Simulation summary

formula & space group & functional & shortest Na–Br bond length [angstrom] & shortest Ga–Br bond length [angstrom] & shortest K–Br bond length [angstrom] \\
\hline
GaNa$_2$K$_3$Br$_6$ & #12 & r2SCAN+rVV10 & 2.99 & 3.10 & 3.19 \\